We ran GW (G₀W₀@r²SCAN) on ordered Si0.5Ge0.5 (P-6m2, no. 187) (+0.75% biaxial strain in the (10-10) plane) and found that its theoretical band gap is 0.94 eV. Measurements on Si0.5Ge0.5 (alloy, amorphous) find an optical gap of 1.43 eV (film, hydrogenated a-Si,Ge:H, about 50 at.% Ge, magnetron sputtered, Tauc plot). When Cd5HgS3Te3 (Cm) (+1.6% biaxial strain in the (001) plane, other dimensions held) is calculated with HLE17, the theoretical band gap is 0.96 eV.